Calculated properties

Crystal  Space group  System  Method  Theoretical band gap [eV]
Ir3Pt2Al5  P4/mmm, No. 123  (001) in-plane biaxial strain of +2%  HSE06  0.00